Calculated properties

Calculations on a (100)-oriented ordered In0.2Al0.8N surface (I-4, #82) (slab thickness = 14.2 Å) with PET-OMat-S (machine-learned potential) yield a surface energy per unit area of 3.2 J/m^2.

Calculations on a (100)-oriented Rh2Pt surface (Pnma, #62) (slab thickness = 5.4 Å) with DFT-PBEsol yield an E_vac − EF of 5.0 eV.

With DFT (LDA), we obtain for Ca2CdAsBi (Cmc21, #36) a mean atomic volume of 27 Å³ per atom.

With PBEsol+DMFT, we obtain for a film, in (001) orientation, of FeAs (around 9 angstroms thick, outermost arsenic swapped out for antimony) a highest long-lived on-site d-electron moment in the paramagnetic (PM) phase of 1.821 μB, a largest instantaneous d-electron local moment of 2.283 μB and a ratio of the quasiparticle effective mass to the band mass of 3.303.